{"formula": "rearranged form of amorphous InGaZnO4 with OH, then modified (added HCl: 3.4 per nm²)", "case": "recoil ejection of Cl from the surface, kick along the outward normal to the Cl atom, which has 1 Cl-Zn bond to the surface and is outermost, 1.16 nm² cell at 0 K, one trajectory after a recoil of 5.656 eV", "xc": "r²SCAN molecular dynamics", "remark": "the fragment may still share charge with the slab where its flight was stopped; a learned potential made the glass", "net upward shift of the chlorine atom 89.8 fs into the trajectory [Å]": 3.51}